According to PBE0-D3(BJ)//ωB97X-D3(BJ), the homogeneous gas reaction Si(OCH3)4 + Cl → Si(OCH2)(OCH3)3 + HCl (abstraction by Cl) has a reaction enthalpy at 298 K of -32.5 kJ/mol. At the ωB97M-V//ωB97X-D3(BJ) level, the vapor-phase conversion of TaH2F3 and SiH4 into TaH3F2 and SiH3F by exchange of ligands (remark: not checked against measurements) shows a reaction enthalpy at 298 K of 43.9 kJ/mol, a Gibbs energy of reaction at 100 °C and 1 bar of 38.3 kJ/mol, a Gibbs energy of reaction at 200 °C and 1 bar of 36.7 kJ/mol, a Gibbs energy of reaction at 300 °C and 1 bar of 35.2 kJ/mol and a Gibbs energy of reaction at 400 °C and 1 bar of 33.6 kJ/mol. At the PW6B95-D3(BJ)//ωB97X-D3(BJ) level, the reaction W(CH3)6(g) + SiH4(g) → W(SiH3)(CH3)5(g) + CH4(g) (remark: not checked against measurements) shows a reaction enthalpy at 298 K of -67.6 kJ/mol. According to PW6B95-D3(BJ)//ωB97X-D3(BJ), the gas-phase abstraction Ru(PhEt)(chd) + F → Ru(cyclo[C(CH2CH2)CHCHCHCHCH])(chd) + HF (PhEt: ethylbenzene, chd: 1,3-cyclohexadiene) (remark: the same calculation in ωB97M-V missed its lab check on transition metals' reaction enthalpies) has a reaction enthalpy at 298 K of -139.8 kJ/mol. At the PBE0-D3(BJ)//ωB97X-D3(BJ) level, the reaction PtCl2(CO)2(g) + Si2Cl6(g) → Pt(SiCl3)Cl(CO)2(g) + SiCl4(g) (remark: not checked against measurements) shows a reaction enthalpy at 298 K of -113.1 kJ/mol. At the PW6B95-D3(BJ)//ωB97X-D3(BJ) level, the reaction Rh(CH2CHCH2)3(g) + Si2Cl6(g) → Rh(CH2CHCH2)2(SiCl3)(g) + SiCl3CH2CHCH2(g) (remark: not checked against measurements) shows a reaction enthalpy at 298 K of -107.1 kJ/mol. At the PW6B95-D3(BJ)//ωB97X-D3(BJ) level, the gas-phase addition W((CH3)3CN)2(N(CH3)2)2 + SiH2Cl2 → W(SiH2ClNC(CH3)3)((CH3)3CN)(N(CH3)2)2Cl (remark: not checked against measurements) shows a reaction enthalpy at 298 K of -73.6 kJ/mol. According to r2SCAN-D4//ωB97X-D3(BJ), the gas-phase silylation MoH2(EtCp)2 + SiH4 → MoH2(EtCp)(SiH3) + EtCpH (EtCpH: 1-ethylcyclopentadiene) (remark: not checked against measurements; an atom bridges the metal and another atom in the product) has a reaction enthalpy at 298 K of 251.5 kJ/mol.